(010)-oriented W2Be3Si surface in Cmcm, orthorhombic | r²SCAN | E_surf 2.44 J/m^2
Pt4Si7 in R-3m | r²SCAN | formation enthalpy -0.47 eV per atom
NaScS2 in R-3m, rhombohedral | HSE | net magnetic moment μ 0.00 Bohr magnetons per atom
TlHo2(AsO4)3 in C2/c, monoclinic | HSE (remark: 4f levels left out) | theoretical band gap 3.48 eV
Ta2Si3As in P21/m, monoclinic | r²SCAN | V/N 15.7 A^3/atom
KLiBaGeO4 in I-4 | HSE | formation enthalpy -2.12 eV per atom
Pt2GaP in Pmn21, orthorhombic | r²SCAN | formation enthalpy -0.56 eV per atom
GeSi2N4 in P21/m | r²SCAN | mass per unit volume 3.98 g/cm3 | energy above the convex hull of competing phases 9 meV/atom | E_coh per atom 5.51 eV per atom
TaPt5Be in P4/mmm, tetragonal | r²SCAN | formation enthalpy -0.73 eV per atom
GeTa2O6 in C2/c, monoclinic | GGA-PBEsol | theoretical band gap 2.43 eV
Fe2O3 in Pbca | r2SCAN+U | shear modulus 93 GPa | Young's modulus E 244 GPa [experiment: Fe2O3 (hematite, R-3c): Young's modulus = 200 GPa (approximate); Fe2O3 (trigonal, R-3c): shear modulus = 93 GPa (293 K, polycrystal average from single-crystal data)]
Ba3SnS5 in Pnma, orthorhombic | HSE | theoretical smallest direct band-gap energy Eg,dir 3.06 eV | theoretical Eg^SOC 3.05 eV